First-principles data

MoSi2 [I4/mmm], free-standing 1.02 nm diameter [001] nanowire, 48 atoms per repeat, as Mo16Si32, 300 K, current along the wire
functional: RPBE on rescaled r²SCAN geometries
remark: not checked against measurements; the k-mesh may miscount a channel
G_ball: 5.10 G₀
specific ballistic conductance G_b/A: 0.473 ×10¹⁵ S/m²
ratio of ballistic conductance per cross-sectional area to that of the bulk: 3.63
σ/σ_bulk (same constant τ): 2.42

Rh(111) bearing 1.0 terrace O per nm², etch step *Rh + *O → RhO(g) (the Rh is an adatom, and takes O from the terrace), simulation cell with a 0.99 nm² cross-section parallel to the surface
functional: rev-vdW-DF2//r²SCAN+rVV10
remark: not checked against measurements; its electronic state is in doubt; r2SCAN+rVV10's magnetism here may be an artefact
activation energy E_a: 0.35 eV
backward barrier from the adsorbed product state: 0.14 eV

MoBr adsorbate on the mixed molybdenum/nitrogen termination of beta-Mo2N(001)
functional: rev-vdW-DF2
Bader net charge Q_ads: -0.17 e
adsorbate-induced work function change, one adsorbate per 1.08 nm²: 0.72 eV
highest harmonic vibrational frequency of the adsorbate: 294 1/cm

LiTaO3 (lithium metatantalate) [R3c], LiNbO3 structure, strained along the (0001) normal, in-plane lattice vectors fixed
functional: r2SCAN meta-GGA
remark: past the first instability in r2SCAN
volume strain ε_V in tension at ε = 12%: 12.0 %
volume strain ε_V in tension at ε = 15%: 15.0 %
volume strain ε_V in tension at ε = 16.8%: 16.8 %
volume strain ε_V in tension at ε = 17.5%: 17.5 %
volume strain ε_V in tension at ε = 18%: 18.0 %
volume strain ε_V in tension at ε = 18.4%: 18.4 %

MoO(C2H4)F3 adsorbate on Mo(110)
functional: rev-vdW-DF2
shortest Mo-Mo bond length at the adsorbate/surface interface: 2.64 Å
d(C_ads–Mo_surf), shortest: 2.30 Å
d(H_ads–Mo_surf), shortest: 2.08 Å
d(F_ads–Mo_surf), shortest: 2.11 Å
d(O_ads–Mo_surf), shortest: 2.05 Å
intra-adsorbate C–H bond length: 1.15 Å

silicon-alloyed rutile TiO2 containing 1 Si in place of Ti per 8 formula units, P1 phase, epitaxially strained in the (101) plane to match MoO2
functional: r²SCAN+rVV10
remark: not checked against measurements
effective co-ordination number of silicon: 5
maximum Si displacement from the ideal position: 0.33 Å
maximum O displacement from the ideal position: 0.27 Å

amorphous InGaZnO4 cooled from the melt at 3 K/ps, Zn atom (bonded to 4 O; 2.54 Å from the defect) at interstitial H (charge +1; as a hydroxyl; nearest metals Ga at 2.3 Å, Zn at 2.4 Å, Zn at 2.5 Å, Ga at 2.6 Å and Zn at 3.2 Å)
functional: HSE06 on r²SCAN geometries
remark: such values missed their lab check; a learned potential made the glass
nuclear quadrupole coupling constant C_Q of ⁶⁷Zn: 28.9 MHz

the reaction TiF4* → TiF3* + F* on Al-terminated γ-TiAl(110)
functional: harmonic transition-state theory on r²SCAN+rVV10//rev-vdW-DF2
remark: the same calculation in rev-vdW-DF2 missed its lab check on barriers; the slab's lower magnetic state isn't used
log10 of the rate constant of the forward reaction in s⁻¹ at 200 °C: 0.4
log10 of the rate constant of the forward reaction in s⁻¹ at 300 °C: 2.7
log10 of the rate constant of the forward reaction in s⁻¹ at 400 °C: 4.3
log10 of the reaction probability per incident gas molecule at 300 °C: 0.0

the gas-phase reaction AlH2I → AlH2 + I
functional: PBE0-D3(BJ)
remark: not checked against measurements
bond dissociation enthalpy, ΔH_298: 344.0 kJ mol⁻¹
reaction entropy at 298 K and 1 bar: 121 J/(mol K)

Ge (germanium) [Fd-3m], substitutional B on the Ge site at a perfect screw dislocation, Burgers vector 1/2⟨110⟩, line along ⟨110⟩, core structure: glide set, reconstructed with a double period, one defect per 16.1 Å of line
functional: r2SCAN meta-GGA
remark: this method missed its lab check in Si
binding energy to the dislocation (positive = attractive) at a Fermi level 0.05 eV above the VBM: 0.07 eV
binding energy to the dislocation (positive = attractive) at a Fermi level 0.15 eV above the VBM: 0.07 eV

gas-phase negative-ion formation process BCl + e⁻ → Cl + B⁻
functional: CCSD(T)//ωB97X-D3(BJ)
remark: not checked against measurements
0 K thermochemical limit for the reaction: 4.95 eV

B2 RuGa [Pm-3m], r2SCAN structure
functional: PBEsol + Boltzmann transport with a constant mean free path
remark: the same calculation in r2SCAN missed its lab check
apparent Hall density at T = 295 K based on the magnitude of the average R_H: 4.69 ×10²² cm⁻³
Hall-effect mobility at 295 K per nm of carrier mean free path: 2.33 cm²/Vs

bare Ru(0001), reaction [C4H9S]* + HfCl4 → Cl* + [C4H9S]HfCl3 at a full inhibitor layer of butanethiol (bound by BuSH → C4H9S* + ½ H2; 5.7 per nm²), 1.57 nm² cell, gas at 10 Pa
functional: transition-state theory on r²SCAN+rVV10
remark: not checked against measurements; from a constrained structure, not a true saddle; the top may be a constrained point on the way into the layer; with estimated vibrations
Arrhenius activation energy referenced to the adsorbed state at 250 °C: 2.34 eV
log10(ν / s⁻¹) of the reaction out of the adsorbed state at 250 °C: 13.0
log10 of the surface reaction rate constant relative to the adsorbed state, k in s⁻¹, T = 250 °C: -9.6
lg of the reactive collision probability at the surface at 250 °C: -23.5

amorphous InGaZnO_x (In/Ga/Zn molar ratio 1/2/1), O atom (bonded to 3 Ga; 2.50 Å from the defect) at an O vacancy (charge +2; the missing O was bonded to 2 Ga and 1 Zn; nearest metals Zn at 2.2 Å, Ga at 2.3 Å, Ga at 2.3 Å, Ga at 3.0 Å and Ga at 3.2 Å)
functional: r2SCAN meta-GGA
remark: not checked against measurements; a learned potential made the glass; without the cell's charged background, about 0.2 eV higher per unit of positive charge; with the core hole its sign may differ
O 1s XPS binding energy shift (initial-state approximation) referenced to the mean of all O sites in the defect-free film: 0.41 eV
initial-state O 1s core-level binding energy shift relative to the same atom in the defect-free structure: 0.55 eV

OH-covered 4H-SiC (0001) face (one OH per topmost silicon atom), surface O atom (bonded to Si; accepting an H bond from N, accepting 2 H bonds from O; level with the adsorbate-free surface's top heavy atom) beside reacted Zr(NMe2)4 (turned into C8H26N4Zr (with H2 from the slab, on O)), surface coverage 1.02 nm⁻²
functional: PBEsol ΔSCF on r²SCAN+rVV10 geometries
remark: its lab check passed, but had no case like this; an idealized termination; other products may be lower
E_B(O 1s) (adsorbate-free surface E_vac = 0, calibrated to one experimental line): 534.12 eV

gaseous MoCp(OH)⁺, quartet, cation of: (cyclopentadienyl)(hydroxo)molybdenum
functional: ωB97X-D3(BJ)
Mo Hirshfeld charge: 0.78 e
Hirshfeld charge of the cyclopentadienyl ligand: 0.32 e
total Hirshfeld charge on the hydroxido ligand: -0.10 e
unpaired spin population on molybdenum from Hirshfeld analysis: 2.76
Hirshfeld ρ_spin(Cp): 0.20
Hirshfeld spin on the coordinated OH group: 0.04